TiSSe (P3m1), Cl substituting for Se, 1 in 9 / DFT (r2SCAN) (remark: doubtful) / density of states within about 0.4 eV of the Fermi level: 0.261 states/eV per atom
TiVO4 (P-421m) / DFT (r2SCAN) / density of states within about 0.4 eV of the Fermi level: 0.349 states/eV per atom / spin polarisation near the Fermi level: 99.56 % / largest spin moment on one atom: 1.022 μB
TaNbP₂ (No. 8) / r2SCAN+SOC / density of states within about 0.4 eV of the Fermi level: 0.182 states/eV per atom
CrB-type nickel monoboride, neutral interstitial N (Nᵢ), 24 atoms per supercell / DFT (LDA) / density of states within about 0.4 eV of the Fermi level: 0.350 states/eV per atom
lautite (CuAsS), neutral As self-interstitial (Asᵢ), 24 atoms per supercell / r2SCAN+D3(BJ) / density of states within about 0.4 eV of the Fermi level: 0.132 states/eV per atom
Hf₇ZrN₈ (No. 187) / DFT-PBEsol / density of states within about 0.4 eV of the Fermi level: 0.239 states/eV per atom
Hf4AlGa (I422) / RPBE / density of states within about 0.4 eV of the Fermi level: 0.953 states/eV per atom
TaRuCoAl (No. 99), Ni at the Ru position (NiRu), site fraction 1/8 / DFT-PBEsol / density of states within about 0.4 eV of the Fermi level: 0.662 states/eV per atom
Ag₃Zn₃Sn₂ (No. 6), with -0.5% equibiaxial strain parallel to (010) in the ordered crystal's frame / WC / density of states within about 0.4 eV of the Fermi level: 0.295 states/eV per atom
Na2Li4InSb (R-3m) / AM05 / density of states within about 0.4 eV of the Fermi level: 0.318 states/eV per atom
fluorite-type cobalt disilicide, neutral interstitial N (Nᵢ), 24 atoms per supercell / DFT-PBE / density of states within about 0.4 eV of the Fermi level: 0.298 states/eV per atom
Li₂AuGa (No. 216) / DFT-PBEsol / density of states within about 0.4 eV of the Fermi level: 0.294 states/eV per atom
CoNiSi4 (P4/nmm), As substituting for Si (next to 4 Co), 1 in 32 / DFT (LDA) / density of states within about 0.4 eV of the Fermi level: 0.190 states/eV per atom
Ba5Si3 (P4/ncc), neutral N interstitial, 32-atom cell / DFT (r2SCAN) (remark: doubtful: the average over energy may be far from the value at the Fermi level itself, and can even change the other way) / density of states within about 0.4 eV of the Fermi level: 0.483 states/eV per atom
HfTiSi₄ (No. 22) / DFT-PBEsol / density of states within about 0.4 eV of the Fermi level: 0.336 states/eV per atom
HfZr3 (P63/mmc) / rev-vdW-DF2 / density of states within about 0.4 eV of the Fermi level: 0.995 states/eV per atom
Nb₃SnSe₂S₆, free-standing 2D crystal / GFN1-xTB (tight binding) / density of states within about 0.4 eV of the Fermi level: 0.825 states/eV per atom
Pt₃NiSi₄ (No. 11), Cu at the Si position (CuSi) (next to 1 Ni, 5 Pt and 2 Si), x_Cu = 12.5% / DFT (r2SCAN) / density of states within about 0.4 eV of the Fermi level: 0.252 states/eV per atom
Pt₄AlGa₇ (No. 215) / DFT-PBEsol (remark: doubtful) / density of states within about 0.4 eV of the Fermi level: 0.339 states/eV per atom
LuNi₂B₂C (lutetium nickel borocarbide) (No. 139), Fe at the Ni position (FeNi), x_Fe = 10% / DFT-PBE / density of states within about 0.4 eV of the Fermi level: 0.311 states/eV per atom
Zr₁₂Co₂AlInSb₂ (No. 174) / DFT (r2SCAN) / density of states within about 0.4 eV of the Fermi level: 0.859 states/eV per atom
RuNiSi₄ (No. 123) / DFT-PBE / density of states within about 0.4 eV of the Fermi level: 0.360 states/eV per atom
WMoN₂ (No. 25), S at the N position (SN) (next to 4 Mo and 2 W), x_S = 12.5% / AM05 / density of states within about 0.4 eV of the Fermi level: 0.549 states/eV per atom
ZrTiH₄ (No. 12), neutral interstitial C (Cᵢ), 24 atoms per supercell / DFT (r2SCAN) / density of states within about 0.4 eV of the Fermi level: 0.352 states/eV per atom
HfTa₄C₅ (tetratantalum hafnium pentacarbide) (No. 166) / optB88-vdW / density of states within about 0.4 eV of the Fermi level: 0.285 states/eV per atom
BaIn₄Si₃ (No. 123), Ge at the Si position (GeSi) (8-fold site), x_Ge = 16.7% / LAK / density of states within about 0.4 eV of the Fermi level: 0.433 states/eV per atom
tetragonal CeGe2Mn2 (I4/mmm, #139), neutral Ce-on-Mn antisite, 25-atom cell / DFT-PBEsol / density of states within about 0.4 eV of the Fermi level: 1.561 states/eV per atom / largest spin moment on one atom: 1.983 μB
W₂C (tungsten semicarbide) (No. 162), S at the C position (SC) (site 1 of 2), site fraction 1/9 / DFT-PBE / density of states within about 0.4 eV of the Fermi level: 0.528 states/eV per atom
L12 Ni3Pd (Pm-3m) / DFT-PBE / density of states within about 0.4 eV of the Fermi level: 1.521 states/eV per atom / spin polarisation near the Fermi level: -69.27 % / largest spin moment on one atom: 0.725 μB / energy of mixing from Ni and Pd in the Fm-3m structure: 52.75 meV/atom
Re₂C (No. 194) / DFT-PBEsol / density of states within about 0.4 eV of the Fermi level: 0.265 states/eV per atom
Sr2TiRuO6 (I4/m), F substituting for O (6-fold site), 16.7% F / DFT-PBEsol (remark: doubtful) / density of states within about 0.4 eV of the Fermi level: 0.311 states/eV per atom / spin polarisation near the Fermi level: -43.22 %
TiWSe₄ (No. 187) / LDA+SOC (remark: doubtful: the average over energy may be far from the value at the Fermi level itself, and can even change the other way) / density of states within about 0.4 eV of the Fermi level: 0.342 states/eV per atom